Simulation summary

Q: What does ωB97X-D3(BJ) give for gaseous RuHCl(PF3)4?
A: The dipole moment is 2.97 D.

Task: estimate the rev-vdW-DF2 on r²SCAN+rVV10 geometries result for the reaction Zn-O + CH3OH → Zn-OCH3 + H-O of one molecule with one Zn-O bond in InGaZnO4 with an amorphous structure (single site picked for low TS energy, d(Zn–O) = 1.97 Å, attacked Zn coordination 4 O, leaving O coordination 2 Zn + 2 In, angles to the bond at that O = 84°, 113°, 166°) (remark: barely checked against measurements; a learned potential made the glass; other bonds change too; probably about 0.2 eV too low, to judge by coupled cluster on molecules; the search is unsure in glasses with a metal; the highest of 2 saddles; includes the molecule's move from another atom, where it may react more easily; a higher saddle may lie on the way).
Answer: activation barrier (from the molecule's lowest state beside the bond) 0.02 eV

Q: What does LAK on r²SCAN geometries give for a Ga atom (bonded to 5 O; 3.98 Å from the defect) at an O vacancy (charge 0; the missing O was bonded to 2 Ga and 1 Zn; nearest metals Ga at 1.2 Å, Ga at 1.6 Å, Zn at 2.1 Å, Zn at 2.8 Å and Ga at 3.2 Å) in amorphous Ga-Zn oxide (Ga:Zn = 1:1) (remark: such values missed their lab check; a learned potential made the glass)?
A: The quadrupole coupling C_Q of ⁷¹Ga is -16.3 MHz.

Task: estimate the TASK on r²SCAN geometries result for Mg-substituted AlP (F-43m, 1.56% Mg occupancy on the Al site, 3.8×10²⁰ cm⁻³) (periodic dopants in charge state q = 0, undoped lattice parameters from r2SCAN, w/o SOC) (remark: the same calculation in HSE06 missed its lab check).
Answer: optical effective mass of the holes 0.729 m_e and unscreened plasma energy 0.848 eV

Task: estimate the optB88-vdW//rev-vdW-DF2 result for the reaction Al(CH3)2Cl* → Al(CH3)Cl* + CH3* on Al-terminated Al3Ta(110) precovered with 17.2 Al per nm² (1.4 nm² cell) (remark: the same calculation in rev-vdW-DF2 missed its lab check on clean surfaces' barriers; the clean surface was searched harder than the layer; the clean surface's value is doubtful).
Answer: energy of the transition state less that on the clean surface, both relative to the gas 0.46 eV

Q: What does rev-vdW-DF2//r²SCAN+rVV10 give for the ligand transfer F* + AlCl(CH3)2 → CH3* + AlFCl(CH3), which hands CH3 to a top Mg atom (originally bonded to 5 F; already with 1 CH3 in place of as many F) on (110) MgF2 surface (1.58 nm² slab cell) (remark: r2SCAN+rVV10 missed its lab check on barriers; no saddle was found; the ligand ends on another atom)?
A: The activation barrier (from the adsorbed state) is 2.71 eV.

Task: estimate the LAK on r²SCAN geometries result for an O atom (bonded to 2 Ga and 1 Zn; 3.46 Å from the defect) at an O vacancy holding one H (charge -1; as H on metal; the missing O was bonded to 2 Ga and 1 Zn; nearest metals Ga at 1.4 Å, Zn at 1.8 Å, Ga at 2.2 Å, Ga at 3.1 Å and Ga at 3.2 Å) in amorphous oxide of Ga and Zn in the atomic ratio 2:1 (remark: such values missed their lab check; a learned potential made the glass; metals trap two of the electrons).
Answer: quadrupole coupling C_Q of ¹⁷O 4.57 MHz

Q: What does HSE06 at r²SCAN's lattice give for a complex of Y at the La position and Al at the La position in hexagonal La2O3 (space group P-3m1, No. 164) (defect charge 0, near-Cs geometry, strictly C1)?
A: The mean distance from Al to 4 O neighbours (for the defect's Al) is 1.797 Å.

Task: estimate the ωB97M-V without VV10//ωB97X-D3(BJ) result for gaseous SeCl(OtBu) (name: (tert-butoxo)chloroselenium) (remark: not checked against measurements).
Answer: mean static electronic polarizability 14.5 Å³

Q: What does PBEsol (partly with r²SCAN force constants) + T-matrix and Boltzmann transport give for K at the In position in zinc-blende InP (space group F-43m, No. 216) (charge state -2, off-center K, free-carrier scattering neglected, defect concentration 1×10²⁰ cm⁻³) (remark: the same calculation in r2SCAN missed its lab check on dopants that give free carriers; the defect's scattering is probably a little low)?
A: The lattice thermal conductivity at 200 K is 17.5 W/(m K), the lattice thermal conductivity at 400 K is 10.5 W/(m K) and the lattice thermal conductivity at 600 K is 7.59 W/(m K).

Task: estimate the r²SCAN+rVV10 result for SiH2(NEt2)2 adsorbed on a free monolayer of WSe2 (adsorbed as the whole molecule, 0.66 per square nanometre).
Answer: deformation energy of the surface 0.00 eV, deformation energy of the adsorbate 0.01 eV, interaction energy of the deformed adsorbate and surface -0.67 eV and nonlocal dispersion term of the adsorption energy -0.54 eV

Q: What does DFT-PBEsol give for polar orthorhombic (Pca21) ZrO2 with Mg on 6.25% of the cation sites and Mo on 6.25% of the cation sites (stress-free, one quasi-random Zr28Mg2Mo2O64 cell) (remark: not checked against measurements)?
A: The Hill bulk modulus is 181 GPa and the Hill shear modulus is 93 GPa.